Q: What does MACE-MPA-0 (machine-learned potential) give for a Mg dopant on a Si site (Mg_{Si}) in Heusler MnCo2Si (1 in every 8 substituted)?
A: The energy of substitution is 1.68 eV.

Q: What does PBEsol give for a neutral As-on-Cr antisite defect (As_{Cr}) in Cu2Cr3AsS8 [R-3m, #166] (28-atom supercell, referenced to the pure elements)?
A: The defect formation enthalpy ΔHf is 1.65 eV.

Task: estimate the PBEsol result for the (11-20) surface of TlCrVI6 [P312, #149] (7.1 Å thick film).
Answer: γ_surf 0.19 J/m²

Task: estimate the r2SCAN result for an In dopant on a Sb site (In_{Sb}) in TiNb2Sb [P4_2/mmc, #131] (1 in every 8 substituted).
Answer: density of states within about 0.4 eV of the Fermi energy 1.060 states/eV per atom

Task: estimate the r2SCAN result for Cu substituting for Au in Sc5Co2Au [Fmmm] (1 in 4).
Answer: density of states within about 0.4 eV of the Fermi energy 0.971 states/eV per atom

Q: What does optPBE-vdW give for a Ta dopant on a Ti site (Ta_{Ti}) in TiSe2 (titanium(IV) selenide) [C2/m, #12] (1 in every 12 substituted) (remark: doubtful: it includes the strain energy of another functional's geometry)?
A: The energy of substitution is 0.97 eV.

Task: estimate the PET-OMAD-S (machine-learned potential) result for the (110) surface of Ca2AgN [Cmcm, #63] (10.4 Å thick film).
Answer: γ_surf 0.96 J/m²

Task: estimate the MACE-MPA-0 (machine-learned potential) result for Ta5Nb3Co8 [Cm, #8].
Answer: bulk modulus 219 GPa